(10$\bar{1}$0)-oriented ordered Si$_{0.5}$Sn$_{0.5}$ surface [No. 186], 11.1 Å slab, dangling bonds saturated with H by PBE -> electron affinity 3.66 eV
(010)-oriented PtPdSe$_2$S$_2$ surface [No. 14], t$_{film}$ = 5.6 Å by HSE06@PBE -> electron affinity 5.01 eV
tetragonal diruthenium trisilicide [No. 116] by PBEsol -> unit cell dimension a 5.550 Å, lattice parameter c 8.848 Å; vs experiment: a = 5.52 Å (tetragonal)
Hf$_6$O [No. 163] by r2SCAN+rVV10 -> DOS within ~0.4 eV of E$_F$ 0.515 states/eV per atom
ordered Hf$_{0.5}$Zr$_{0.5}$O$_2$ [No. 88], neutral hafnium interstitial, vs. pure elements, 24 atoms/cell by PBE (remark: doubtful: it includes the strain energy of another functional's geometry) -> E$_{form}$ 4.17 eV
Ti$_3$CN$_2$ [No. 164] by PBE -> unit cell dimension a 3.024 Å, lattice parameter c 7.415 Å
(100)-oriented Na$_2$MgCl$_4$ surface [No. 55], t$_{film}$ = 10.3 Å by HSE06@PBE -> calculated bandgap energy 5.17 eV
(111)-oriented antifluorite dimagnesium germanide surface, t$_{film}$ = 14.7 Å by WC (remark: doubtful: it includes the strain energy of another functional's geometry) -> E$_{surf}$ 0.64 J/m^2
(010)-oriented ordered CuIn$_{0.5}$Al$_{0.5}$O$_2$ surface [No. 12], t$_{film}$ = 6.2 Å by PBE -> ionisation energy 4.78 eV
SrPdPtAs2 [P4/nmm], (110) surface, 8.9 Å film by PBEsol -> mean nearest-neighbour distance 2.610 Å, film thickness (nucleus to nucleus) 7.055 Å, minimum distance between any two atoms 2.446 Å
(11$\bar{2}$0)-oriented NaMoSO surface [No. 160], t$_{film}$ = 4.6 Å by PBEsol -> mean nearest-neighbour distance 2.144 Å, film thickness (nucleus to nucleus) 4.358 Å, minimum distance between any two atoms 1.909 Å
Al$_3$InGa$_2$P$_2$Sb$_4$ [No. 5] by PBEsol (remark: doubtful: the gap is so narrow that the bands may be inverted) -> effective mass of electrons 0.06 m₀
Ta$_3$MoS$_8$ [No. 8] by LDA -> DOS within ~0.4 eV of E$_F$ 0.514 states/eV per atom
(001)-oriented scheelite zirconium orthogermanate surface, t$_{film}$ = 10.5 Å by LDA -> calculated minimum direct band gap 3.807 eV
Ga2Al4PAs5 [P3m1], Be substituting for Al (site 1 of 4), 25% Be by HSE06 (remark: doubtful) -> calculated widest DOS gap near the Fermi level E$_F$ 1.087 eV, total spin magnetic moment of the cell 0.375 μ_B, largest atomic spin magnetic moment 0.075 μ_B
cubic perovskite potassium trifluoromagnesate, neutral potassium monovacancy, vs. pure elements, 40 atoms/cell by PBE+D3(BJ) (remark: doubtful: it includes the strain energy of another functional's geometry) -> E$_{form}$ 6.81 eV
HfZrCN [P4/mmm], (110) surface, 6.9 Å film by PBE -> DOS within ~0.2 eV of E$_F$ 0.249 states/eV per atom
(11$\bar{2}$0)-oriented ordered Mg$_{0.25}$Zn$_{0.75}$O surface [No. 160], t$_{film}$ = 6.5 Å by LDA -> ionisation energy 6.13 eV
(110)-oriented half-Heusler MgCuSn surface, t$_{film}$ = 8.7 Å by LDA (remark: doubtful: it includes the strain energy of another functional's geometry) -> E$_{surf}$ 1.08 J/m^2
InAlO$_3$ [No. 155] by PBE -> mean clamped-ion dielectric constant 4.165, n$_{avg}$ (long-wavelength limit, mean over directions) 2.041, n$_e$ − n$_o$ -0.077
NbW2ZrSi4 [Pm] by r2SCAN+SOC -> DOS within ~0.4 eV of E$_F$ 0.496 states/eV per atom
high-temperature clinoenstatite (magnesium metasilicate), (001) face, t$_{film}$ = 4.9 Å by LDA -> ionisation energy 6.05 eV
NbWS4, sheet by PBEsol -> work function 5.92 eV
In2Ga3P2Sb3 [Imm2] by r2SCAN -> ΔE$_f$ -0.28 eV/atom
SnSi3Ge4 [Amm2], Sb substituting for Sn, under -2% of biaxial strain in the (001) plane, 1 in 4 by LDA -> energy of substitution 0.54 eV
(110)-oriented zincblende Si$_{0.5}$Ge$_{0.5}$ surface, 11.9 Å slab, dangling bonds saturated with H by PBE0@PBE -> calculated minimum direct band gap 2.333 eV
Mg2SnS3 [P-3m1], (10-10) surface, 13.1 Å film by optB86b-vdW -> calculated minimum direct band gap 1.017 eV
In$_4$SnPb$_3$ [No. 121] by PBEsol -> ΔE$_f$ 0.08 eV/atom
Ga4PN3 [P-43m] by r2SCAN (remark: doubtful: it includes the strain energy of another functional's geometry) -> formation energy referenced to the F$\bar{4}$3m phases of GaP and GaN 218.9 meV per atom
ordered Mg$_{0.875}$Zn$_{0.125}$O [No. 65], substitutional nitrogen on the oxygen site (site 3 of 4), substitution level 1/16 by LDA -> energy of substitution 6.26 eV
Si$_7$C [No. 115], neutral silicon monovacancy (site 3 of 4), supercell size: 32 atoms by PBEsol -> DOS within ~0.4 eV of E$_F$ 0.200 states/eV per atom
Cu2NiSn [P21/m], (010) surface, 8.6 Å film by r2SCAN -> work function 4.66 eV